{"formula": "bixbyite diindium trioxide", "case": "lanthanum-for-indium substitution (La_In), C2 site of the In sublattice, net charge +2, 1x10^20 defects per cm^3, ignoring scattering by free electrons and holes", "xc": "PBEsol (partly with r²SCAN force constants) + T-matrix and Boltzmann transport", "remark": "the same calculation in r2SCAN missed its lab check on dopants that give free carriers; rough, as an atom is too loosely held to be harmonic", "mean phonon-defect scattering rate at 0.5 THz (mass perturbation only) [ns⁻¹]": 0.00076, "mean phonon-defect scattering rate at 1 THz (mass perturbation only) [ns⁻¹]": 0.013, "mean phonon-defect scattering rate at 1.5 THz (mass perturbation only) [ns⁻¹]": 0.074, "mean phonon-defect scattering rate at 2 THz (mass perturbation only) [ns⁻¹]": 0.30, "mean phonon-defect scattering rate at 3 THz (mass perturbation only) [ns⁻¹]": 2.6, "mean phonon-defect scattering rate at 4 THz (mass perturbation only) [ns⁻¹]": 4.8}